Computed values

Compound & Space group & Functional & Result \\
\hline
orthorhombic SrInRuO5 & Pbam & r2SCAN & maximum atomic magnetic moment μ_max 1.53 Bohr magnetons; magnetic polarization J 0.00 T; E(lowest non-FM order) − E(FM) -12 meV per magnetic atom \\
monoclinic Ru2O5 & C2/m & r2SCAN+rVV10 & maximum atomic magnetic moment μ_max 1.19 Bohr magnetons; magnetic polarization J 0.30 T; magnitude of the spin polarisation P at the Fermi energy 71 %; E(lowest non-FM order) − E(FM) 13.9 meV per magnetic atom \\
pyrochlore La2Mo2O7 & - & r2SCAN & maximum atomic magnetic moment μ_max 1.17 Bohr magnetons; magnetic polarization J 0.31 T; magnitude of the spin polarisation P at the Fermi energy 100 %; E(lowest non-FM order) − E(FM) 45 meV per magnetic atom \\
monoclinic CuZr2O5 & C2 & r2SCAN & maximum atomic magnetic moment μ_max 0.65 Bohr magnetons; magnetic polarization J 0.00 T; E(lowest non-FM order) − E(FM) -39 meV per magnetic atom \\